According to revTPSS, oP10-FeB4 has a density of states within about 0.4 eV of the Fermi level of 0.350 states/eV per atom.
According to hybrid DFT (HSE06), tetragonal PtNiCu2 (P4/mmm, tetragonal) has a density of states within about 0.4 eV of the Fermi level of 0.486 states/eV per atom.
At the WC level, Sr2NiZnN (P4/mmm) shows a density of states within about 0.4 eV of the Fermi level of 0.650 states/eV per atom.
At the DFT (r2SCAN) level, BaSr2Si6 (R-3) shows a density of states within about 0.4 eV of the Fermi level of 0.205 states/eV per atom, a shear modulus (Hill average) of 38.76 GPa, a Young's modulus (Hill average) of 95.29 GPa, a highest zone-centre vibration of the computed cell of 411.8 cm⁻¹, an energy of mixing from BaSi2 and SrSi2 in the P-3m1 structure of 6.031 meV/atom and a Poisson's ratio (Hill average) of 0.229.
At the DFT (r2SCAN) level, orthorhombic ZrTi2O (Cmmm, orthorhombic) shows a density of states within about 0.4 eV of the Fermi level of 0.559 states/eV per atom.
At the hybrid DFT (HSE06) level, Ag6CuNiIn4 (Cm) (remark: doubtful) shows a density of states within about 0.4 eV of the Fermi level of 0.246 states/eV per atom.
According to HISS, monoclinic Sc6Bi2SbS3 (C2/m, monoclinic) (-0.8% [010] uniaxial strain) has a density of states within about 0.4 eV of the Fermi level of 0.355 states/eV per atom, an energy relative to the unstrained cell of 0.487 meV/atom and a uniaxial stress, positive in tension of -0.932 GPa.
At the HISS level, monoclinic RhPt5 (P2/m, monoclinic) shows a density of states within about 0.4 eV of the Fermi level of 1.029 states/eV per atom.
According to r2SCAN+D3(BJ), tetragonal Be2TeO (P-4m2, tetragonal) has a density of states within about 0.4 eV of the Fermi level of 0.097 states/eV per atom.
According to WC, tetragonal Ta4AlGe (I422, tetragonal) has a density of states within about 0.4 eV of the Fermi level of 0.626 states/eV per atom.
According to DFT-PBEsol, trigonal TaTiN2 (P321, trigonal) has a density of states within about 0.4 eV of the Fermi level of 0.406 states/eV per atom, a shear modulus (Hill average) of 156.6 GPa, a Young's modulus (Hill average) of 398.1 GPa, an elastic constant C11 of 483.9 GPa, an elastic constant C12 of 220.0 GPa and an elastic constant C13 of 145.3 GPa.
According to hybrid DFT (HSE06), trigonal Mg2TaO3 (P-3m1, trigonal) (remark: doubtful: a missing or small moment may come from starting with too little spin, or none) has a density of states within about 0.4 eV of the Fermi level of 0.114 states/eV per atom.
According to LDA (VWN), tetragonal ZrWMo2Si8 (P4/mmm, tetragonal) has a density of states within about 0.4 eV of the Fermi level of 0.220 states/eV per atom.
At the BEEF-vdW level, triclinic PdPtTe10 (P-1, triclinic) shows a density of states within about 0.4 eV of the Fermi level of 0.459 states/eV per atom and an energy of mixing from PtTe5 and PdTe5 in the C2/m structure of -0.134 meV/atom.
At the rVV10 level, monoclinic AgGeSeS2 (C2/m, monoclinic) shows a density of states within about 0.4 eV of the Fermi level of 0.422 states/eV per atom.
At the rVV10 level, monoclinic ordered Al0.25In0.75Te2 (C2/m, monoclinic) (fixed AlIn3Se8 cell) shows a density of states within about 0.4 eV of the Fermi level of 0.527 states/eV per atom.
At the AM05 level, monoclinic Y3GaSe2 (C2/m, monoclinic) shows a density of states within about 0.4 eV of the Fermi level of 0.287 states/eV per atom.
According to optB88-vdW, tetragonal Co4Ni3Pt3Cu2 (I4/mmm, tetragonal) has a density of states within about 0.4 eV of the Fermi level of 1.055 states/eV per atom, a spin polarisation near the Fermi level of -51.66 % and a largest spin moment on one atom of 1.739 μB.
According to HSEsol, orthorhombic Sc9Hf2Zr (Immm, orthorhombic) (-2.25% [010] uniaxial strain) has a density of states within about 0.4 eV of the Fermi level of 1.189 states/eV per atom, an energy relative to the unstrained cell of 1.589 meV/atom and a uniaxial stress, positive in tension of -1.015 GPa.
According to DFT-PBEsol, tetragonal V2Os3 (I4/mmm, tetragonal) has a density of states within about 0.4 eV of the Fermi level of 0.848 states/eV per atom and a highest zone-centre vibration of the computed cell of 292.1 cm⁻¹.
At the DFT-PBEsol level, SnGe3C8 (P3m1) shows a density of states within about 0.4 eV of the Fermi level of 0.091 states/eV per atom.
According to DFT (LDA), tetragonal YSnSb2 (P4/mmm, tetragonal) has a density of states within about 0.4 eV of the Fermi level of 0.495 states/eV per atom.
At the HSE12s+SOC level, tetragonal Ti2ZrVGe2 (P-4m2, tetragonal) shows a density of states within about 0.4 eV of the Fermi level of 0.622 states/eV per atom and an energy of mixing from TiVGe and TiZrGe in the P4/nmm structure of 33.18 meV/atom.
According to DFT (LDA), trigonal ordered W1.5Mo0.5SiC3 (P3m1, trigonal) has a density of states within about 0.4 eV of the Fermi level of 0.477 states/eV per atom.
At the DFT (LDA) level, monoclinic Mg3HfZr5 (Cm, monoclinic) shows a density of states within about 0.4 eV of the Fermi level of 0.887 states/eV per atom.
At the r2SCAN+SOC level, tetragonal HfNbRuZn (I4/mmm, tetragonal) shows a density of states within about 0.4 eV of the Fermi level of 0.745 states/eV per atom and an energy of mixing from Hf2RuZn and Nb2RuZn in the P4/mmm structure of 50.99 meV/atom.
At the mBEEF level, monoclinic Ta5Zr (P2/m, monoclinic) shows a density of states within about 0.4 eV of the Fermi level of 1.379 states/eV per atom.
According to DFT (LDA), monoclinic Hf2ZrIr6Pt3 (C2/m, monoclinic) ((001) biaxial strain, ε = +0.75%) has a density of states within about 0.4 eV of the Fermi level of 0.552 states/eV per atom.
At the HSE12 level, orthorhombic Co6Zn3Si2Ge (Cmmm, orthorhombic) ((001) biaxial strain, ε = +2%) shows a density of states within about 0.4 eV of the Fermi level of 0.285 states/eV per atom, an energy relative to the unstrained cell of 9.395 meV/atom and a mean in-plane stress, positive in tension of 6.835 GPa.
At the DFT (r2SCAN) level, Ca3W2N6 (I4/mmm) (-1.2% biaxial strain in the (001) plane) shows a density of states within about 0.4 eV of the Fermi level of 0.081 states/eV per atom, an energy relative to the unstrained cell of 4.505 meV/atom and a mean in-plane stress, positive in tension of -4.488 GPa.
According to DFT (r2SCAN), monoclinic In4Al2NSb5 (Pm, monoclinic) has a density of states within about 0.4 eV of the Fermi level of 0.142 states/eV per atom.
According to AM05, La6Zn4AlSn (I4/mmm) has a density of states within about 0.4 eV of the Fermi level of 0.848 states/eV per atom.